{"compound": "Li6Bi2O7", "space_group": "P21/c", "method": "r2SCAN", "volume [Å³ per atom]": 11.6}
{"compound": "orthorhombic V₄CrRh", "space_group": "Cmmm, no. 65", "method": "r2SCAN", "volume [Å³ per atom]": 13.0}
{"compound": "orthorhombic Ta₂Nb₅Ru", "space_group": "Pbam, no. 55", "method": "r2SCAN", "volume [Å³ per atom]": 17.4}
{"compound": "Ba2NiPtN", "space_group": "P4/mmm", "method": "r2SCAN", "volume [Å³ per atom]": 22.7}